Computed values

Calculations on butylphosphonic acid adsorbed on amorphous Al2O3 surface bearing 7.2 OH groups per nm² (1.11 nm² cell) with HSE06-D3(BJ)//r2SCAN+rVV10 (remark: not checked against measurements; one patch of a glass that a learned potential made; the slab has a lower form) yield a ΔE_ads for the molecularly adsorbed state (negative = stable) of -2.58 eV.
With r2SCAN+rVV10, we obtain for tricarbonyl(trimethylenemethane)ruthenium adsorbed on a full inhibitor layer of isopropanol (bound by iPrOH → C3H7O* + ½ H2; 3.8 per nm²) on bare Ru(0001) surface (1.57 nm² cell) (remark: not checked against measurements; it binds more strongly between the inhibitors) a ΔE_ads for the molecularly adsorbed state (negative = stable) of -0.49 eV.
With HSE06-D3(BJ)//r2SCAN+rVV10, we obtain for tricarbonyl(1,3-cyclohexadiene)ruthenium adsorbed on a full inhibitor layer of acetylacetone (enol) (bound by Hacac + NH2* → C5H7O2* + NH3; 3.4 per nm²) on a-Si3N4 with an areal density of 4.3 per nm² for NH2 and 4.3 per nm² for NH (1.16 nm² cell) (remark: not checked against measurements; one patch of a glass that a learned potential made; the slab has a lower form) a ΔE_ads for the molecularly adsorbed state (negative = stable) of -0.62 eV.
Calculations on benzoic acid adsorbed on methylated amorphous SiO2 with 2.8 Si-CH3/nm² and 1.4 OH/nm² (model of SiOCH) (1.45 nm² cell) with optB88-vdW//r2SCAN+rVV10 (remark: not checked against measurements; one patch of a glass that a learned potential made; the slab may have a lower form) yield a ΔE_ads for the molecularly adsorbed state (negative = stable) of -1.05 eV.
Calculations on HfCl4 adsorbed on a full inhibitor layer of 1,3-dimethylimidazol-2-ylidene (bound by IMe → C5H7N2* + ½ H2; 3.4 per nm²) on bare W(110) surface (1.48 nm² cell) with optB88-vdW//r2SCAN+rVV10 (remark: not checked against measurements) yield a ΔE_ads for the molecularly adsorbed state (negative = stable) of -0.72 eV.
Calculations on tetrakis(ethylmethylamido)hafnium adsorbed on a full inhibitor layer of aniline (bound by aniline + OH* → C6H6N* + H2O; 4.2 per nm²) on amorphous HfO2 surface bearing 6.7 OH groups per nm² (1.19 nm² cell) with rev-vdW-DF2//r2SCAN+rVV10 (remark: not checked against measurements; crowded by its periodic images; one patch of a glass that a learned potential made) yield a ΔE_ads for the molecularly adsorbed state (negative = stable) of -0.74 eV.